Computed values

At the optB88-vdW//r2SCAN+rVV10 level, the reaction SiPh(OMe)3 → C9H13O3Si* + H* (by C-H scission, with the H going to the surface's N; SiPh(OMe)3 = trimethoxy(phenyl)silane) on bare TiN(100) slab (1.16 nm² supercell) (remark: r2SCAN+rVV10 missed its lab check on barriers; crowded by its periodic images) shows an activation barrier from the adsorbed state of 1.44 eV.

At the ωB97X-D3(BJ) level, gaseous BMe2(OMe)⁺ (doublet, cation of: methoxydimethylborane) shows a maximum Hirshfeld spin population on a single CH3 ligand of 0.46 and a Hirshfeld spin on the OMe ligand of 0.17.

According to r2SCAN+rVV10, the reaction Si-N + NH3 → Si-NH2 + H-N of one molecule with one Si-N bond in Si₂N₂O (amorphous) (product state at one 1.79 Å bond chosen for a low-energy transition state, attacked Si bonded to 4 N, leaving N bonded to 3 Si at 93° and 156° to that bond) (remark: a learned potential made the glass) has a distance between the attacked Si and the leaving N of 2.75 Å, a d(Si–N) between the attacked atom and the N from the molecule of 1.70 Å, a distance of the transferred hydrogen atom from the molecule's nitrogen atom of 3.42 Å and a distance d(N–H) between the leaving and transferred atoms of 1.02 Å.

At the r2SCAN with half a core hole level, an O atom (neighbours Ga at 1.85 Å (which has 4 O), Zn at 1.93 Å (4 O), Zn at 1.99 Å (4 O), Zn at 2.13 Å (4 O)) in amorphous In-Ga-Zn oxide (In:Ga:Zn = 1:3:6) (defect-free, quenched sample 4, 1 eV broadening, energy scale calibrated to ZnO's measured peak) (remark: not checked against measurements; a learned potential made the glass) shows an O K-edge absorption intensity at the top of peak 1 of 2 (as a cross section) of 1.14 Mb and an O K-edge absorption cross section at the 2nd of 2 peaks of 1.45 Mb.

According to r2SCAN+rVV10, antipolar Pbca-ZrO₂ with 12.5% of the host cations replaced by cerium (fully relaxed Zr₂₈Ce₄O₆₄ supercell, one special quasi-random structure) has an effective coordination number around Ce of 6.8, an average first-shell bond length of Ce of 2.269 Å, an effective coordination number around Zr of 6.8, an average first-shell bond length of Zr of 2.154 Å, an effective coordination number around O of 3.4 and an average first-shell bond length of O of 2.163 Å.

According to r2SCAN+rVV10, one He atom in Ta₂O₅ (amorphous) (energetically preferred site in one glass model, centered 2.41 Å from the nearest atom of the unperturbed network, closest approach He–O at 2.46 Å, guest at rest) (remark: a learned potential made the glass) has a highest harmonic frequency of the guest (host atoms fixed) of 310 cm-1, a harmonic vibrational frequency of the guest's 2nd highest mode with the glass atoms frozen of 210 cm-1 and a 3rd highest harmonic normal-mode frequency of the gas species with the glass network fixed of 100 cm-1.

At the r2SCAN+rVV10 level, polar orthorhombic (Pca21) HfO₂ with Lu on 3.12% of the cation sites and Nb on 3.12% of the cation sites (zero stress, one Hf₃₀LuNbO₆₄ SQS supercell, coherent switching, oxygen moving across the cation planes, Pbcm pathway) (remark: not checked against measurements) shows an energy barrier for polarization reversal of 163.8 meV per formula unit, an energy of the polarization-reversed state with respect to the starting state, for a fixed dopant arrangement of 0.3 meV per formula unit and a switched charge density along c divided by two (P_s) of 68.1 μC/cm².

At the rev-vdW-DF2 level, the band of the symmetric C-H stretch of CH3 bonded to Si (3 modes per cell) at the reacting site after the step O-H* + SiMe3(NMe2) → O-SiMe3* + HNMe2 on hydroxylated MgO(111), with 13.1 bridging OH per nm² (0.9 nm² cell) (remark: not checked against measurements; the product may have lower forms) shows an infrared band strength per cell for out-of-plane polarisation of 2.3 km/mol.

According to r2SCAN+rVV10, pseudomorphic Pd on bare WC(0001), ending in W has an in-plane biaxial strain relative to the film's own bulk fcc (111) (positive = tensile) of 5.7 %.

At the harmonic transition-state theory on r2SCAN+rVV10//rev-vdW-DF2 level, the surface reaction COH_ads → CO_ads + H_ads on NiSi(010) terminated by both Ni and Si atoms (axis convention b < a < c) (remark: the same calculation in rev-vdW-DF2 missed its lab check on barriers) shows a log10(k_1/s⁻¹), forward step, T = 200 °C of 9.1, a log10(k_1/s⁻¹), forward step, T = 300 °C of 9.7, a log10(k_1/s⁻¹), forward step, T = 400 °C of 10.1 and a log10 of the reverse rate coefficient in s⁻¹ per surface site at 300 °C, for unit coverages of the reacting species of 1.3.

At the RPBE//rev-vdW-DF2 level, the surface reaction MoCl₄* + Al* ⟶ MoCl₃* + AlCl* on the Mo(110) slab (remark: the saddle is only one stage's, and another may be higher; DFT didn't follow the whole path) shows an activation energy E_a (reference: reactants adsorbed separately) of 0.61 eV.

According to transition-state theory on r2SCAN+rVV10, HfI4 adsorbed on a full inhibitor layer of trimethoxy(propyl)silane (bound by Si(nPr)(OMe)3 → SiC5H13O2* + CH2O* + ½ H2; 2.0 per nm²), less one molecule per cell, on bare tungsten(110) (at a gas pressure of 10 Pa, in a 1.48 nm² simulation cell) (remark: not checked against measurements; the reference layer relaxed to a lower form; with estimated vibrations) has a log10 of the equilibrium site occupancy (fraction of sites) by the intact molecule at 250 °C, neglecting reactions of 0.0.